{"formula": "NaCrF4", "sg": "P-421m", "xc": "DFT-r2SCAN", "enthalpy of formation [eV atom⁻¹]": -3.1}
{"formula": "KTiSe2", "sg": "R-3m", "xc": "DFT-PBE", "enthalpy of formation [eV atom⁻¹]": -1.2}